Computed values

gaseous TiF(NMe2), name: (dimethylamido)fluorotitanium by binary-encounter-Bethe (BEB) theory on G0W0 levels//ωB97X-D3(BJ) (remark: not checked against measurements) -> peak total electron-impact ionisation cross-section 14.0 Å², electron energy at the peak of the ionisation cross section 80 eV
gaseous Ru(CO)(NH3), name: ammine(carbonyl)ruthenium by binary-encounter-Bethe (BEB) theory on G0W0 levels//ωB97X-D3(BJ) (remark: not checked against measurements) -> peak total electron-impact ionisation cross-section 15.6 Å², electron energy at the peak of the ionisation cross section 72 eV